Simulation summary

Formula	Symmetry	Case	Theory	Remark	Result	experimental value
Mn3N2 (manganese(II) nitride)	I4/mmm, no. 139	ε_[001] = -1.5%, uniaxial	GGA-PBEsol	not the ground state	lattice constant a 2.808 Å; lattice constant c 11.69 Å; density 6.949 g/cm³; mean distance to the nearest neighbour 1.875 Å; shortest distance from Mn to its first shell of neighbours 1.841 Å; longest distance from Mn to its first shell of neighbours 2.000 Å	unstrained Mn3N2 (tetragonal, I4/mmm): a = 2.974, c = 12.126 Å
BS (boron monosulfide)	P63/mmc, no. 194	-	BEEF-vdW	-	formation energy 0.95 eV per atom	-
AlB2-type WB2	P6/mmm	-	GGA-PBEsol	-	density of states within about 0.2 eV of the Fermi level 0.453 states/eV per atom; mean Fermi velocity 7.350 10⁵ m/s; shear modulus (Hill average) 164.3 GPa; Young's modulus (Hill average) 424.8 GPa; elastic constant C11 634.5 GPa; elastic constant C12 155.8 GPa	-
ordered Hf0.5Zr0.5VSeTe3	Pm, no. 6	-	HSE	-	largest spin moment on one atom 1.899 μB	-
Ti4AlGeC2	P-6m2	-	DFT-LDA	-	theoretical band gap 0.00 eV	-
C8H28F6N2O4V2	P-1, no. 2	at 0.5 GPa	rVV10	-	lowest optical phonon at the zone centre (negative if imaginary) 45.74 cm⁻¹	-
Ba2Os2O7	Fd-3m	-	GGA-PBEsol	-	formation energy -1.68 eV per atom	-
C7H4NiO2S7	C2/c, no. 15	at 4 GPa	HSE06+D3(BJ)	-	lowest optical phonon at the zone centre (negative if imaginary) 49.74 cm⁻¹	-
RbBe4As3	P4/mmm, no. 123	-	LMBJ	-	theoretical band gap 1.03 eV	-
Hf2PdSi2	C2/m, no. 12	-	PET-OMat-S (machine-learned potential)	without LO-TO splitting	highest zone-center phonon frequency 439 cm⁻¹	-
AuAlS2	P42/m, no. 84	-	mBJ	-	mean electron effective mass 0.77 electron masses	-
Mn2Pd5Cu	I4/mmm, no. 139	-	MACE-MPA-0 (machine-learned potential)	-	volume 15.0 Å³ per atom	-